{"formula": "rhombohedral Ac1 Cs1 Se1 Te1", "sg": "R3m, rhombohedral", "case": "uniaxial [0001] strain of -0.8%", "xc": "PET-OMat-S (machine-learned potential)", "lowest optical phonon at the zone centre (negative if imaginary) [cm⁻¹]": 45.23}
{"formula": "tetragonal Cu2 Ge1 Mg1 Te4", "sg": "I-42m, tetragonal", "case": "under 2 GPa pressure", "xc": "HISS", "calculated band gap [eV]": 1.35}
{"formula": "orthorhombic Co4 Si4 Ta1 Zr1", "sg": "Cmmm, orthorhombic", "xc": "DFT (PBEsol)", "formation energy [eV/atom]": -0.73}
{"formula": "tetragonal S1 Sc2", "sg": "I4/mmm, tetragonal", "xc": "DFT (PBEsol)", "density of states within about 0.2 eV of the Fermi level [states/eV per atom]": 0.778}
{"formula": "hexagonal Co5 Cu6 Pt1", "sg": "P-62m, hexagonal", "xc": "DFT (r2SCAN)", "formation energy [eV/atom]": 0.08}
{"formula": "monoclinic Al1 Lu1 Nb2 O8", "sg": "Cm, monoclinic", "xc": "rev-vdW-DF2", "calculated smallest direct gap [eV]": 3.326}
{"formula": "cubic Cd1 Hg1 La1 Sc1", "sg": "F-43m, cubic", "xc": "DFT (r2SCAN)", "density [g/cm³]": 7.883, "mean distance to the nearest neighbour [Å]": 3.239, "lattice constant a [Å]": 7.481, "mean distance from the Hg site to its 8 nearest neighbours [Å]": 3.239}
{"formula": "L-Mg2NF", "case": "under 5 GPa pressure", "xc": "DFT (r2SCAN)", "change in volume [%]": -4.191}
{"formula": "Mg2Hf2AsP3", "sg": "Pm", "case": "at 3 GPa", "xc": "DFT (PBEsol)", "volume [Å³/atom]": 18.1}
{"formula": "K2Li2SeTe", "sg": "P4mm", "case": "-1.2% uniaxial strain along [110]", "xc": "DFT-LDA", "energy relative to the unstrained cell [meV/atom]": 0.529, "uniaxial stress, positive in tension [GPa]": -0.574}
{"formula": "trigonal Hf2 S1 Se5 Zr1", "sg": "P3m1, trigonal", "case": "under 1 GPa pressure", "xc": "r2SCAN+rVV10", "lattice constant a [Å]": 3.728, "lattice constant c [Å]": 18.07, "density [g/cm³]": 6.683, "mean distance to the nearest neighbour [Å]": 2.641, "shortest distance from Hf to its first shell of neighbours [Å]": 2.660, "longest distance from Hf to its first shell of neighbours [Å]": 2.660}
{"formula": "orthorhombic Cs2 Fe4 S1 Se3", "sg": "Amm2, orthorhombic", "xc": "DFT (r2SCAN)", "elastic Debye temperature [K]": 313.6}
{"formula": "BaMn2P2", "sg": "P-3m1", "xc": "hybrid DFT (HSE06)", "remark": "doubtful: it relaxed to a cell whose proportions differ from the given one's by over 8%", "formation energy [eV/atom]": -0.87}
{"formula": "hexagonal As1 Cu1 Zn1", "sg": "P6_3mc, hexagonal", "case": "+2.4% (11-20) biaxial strain", "xc": "DFT (r2SCAN)", "strain normal to the (11-20) plane [%]": -1.930}
{"formula": "monoclinic Hf1 Se4 Ta1", "sg": "P2/m, monoclinic", "xc": "MS1", "density of states within about 0.4 eV of the Fermi level [states/eV per atom]": 0.367}
{"formula": "In2MnZnF6", "sg": "Fm-3m", "xc": "OFR2", "remark": "doubtful: it includes the strain energy of another functional's geometry", "formation energy [eV/atom]": -2.04}